Simulation summary

Calculations on a Ge vacancy near the interface of SiO2 on Si0.75Ge0.25(001) strained to Si (6.3 Å into the Si0.75Ge0.25 from interface 1, at a site bonded to 1 Ge + 3 Si) with HSE06 (remark: one site in one model; a nearby site is lower; a lower state of another sort isn't counted; this method missed its lab check) yield an effective correlation energy U (charge 0) of 0.43 eV.
Calculations on V_O near the interface of an amorphous Al2O3 layer on bixbyite In2O3(001) (1.9 Å deep in the a-Al2O3 layer measured from interface 2, bonded to 3 Al) with TASK (remark: one site in one model; a lower structure may be missing; the same calculation in HSE06 missed its lab check) yield an effective correlation energy U (charge +1) of -1.09 eV.